Computed values

With DD-PBE0 on HSE06 geometries, we obtain for molybdenum at the tin position in rutile O₂Sn [P4₂/mnm] (charge +1, spin 1/2, about D2h symmetry, nucleus: Mo with 6 O at 1.94 to 1.99 Å, part of the defect and with the most spin) (remark: transition-metal guests' couplings missed their lab check; the orbital term is left out, and may be large) an isotropic ⁹⁵Mo hyperfine coupling a of 67.5 MHz and a molybdenum-95 axial hyperfine coupling b (A∥ = a + 2b) of 34.3 MHz.